DFT results

crystal & system & theory & remark & harmonic wavenumber of the lowest mode in the band [cm⁻¹] & ν̃_harm of the band's highest-wavenumber component [cm⁻¹] \\
\hline
α-cristobalite SiO$_{2}$(101) slab bearing 4.9 single silanols (≡Si-OH) per square nanometer of surface & band of the Si-O stretch of OH bonded to Si (mixed with the motion of the slab's own bonds; the higher in wavenumber of 2 such; 2 modes per cell) at the reacting site after the step Ru(chd)(CO)3 → Ru(chd)(CO)2* + CO (chd = 1,3-cyclohexadiene), cell covering 1.6 square nanometres & r²SCAN+rVV10 & such values missed their lab check in r2SCAN+rVV10; the product may have lower forms & 965 & 969 \\